Simulation summary

formula & system & method & remark & quadrupole coupling constant C_Q of ¹¹⁵In [MHz] & asymmetry parameter of the nuclear quadrupole interaction \\
\hline
amorphous InGaZnO₄ (a-InGaZnO₄) & In atom (with a share of the trapped electrons; neighbours O at 2.09, 2.13, 2.18 and 2.42 Å; nearest metal Zn at 2.67 Å; 1.81 Å from the defect) at an O vacancy (charge 0; the missing O was bonded to 2 In, 1 Ga and 1 Zn; nearest metals In at 1.8 Å, Zn at 1.9 Å, Ga at 2.2 Å, In at 2.7 Å and Zn at 3.2 Å) & DFT-r2SCAN & such values missed their lab check, which had only other elements; a learned potential made the glass & -250 & 0.29 \\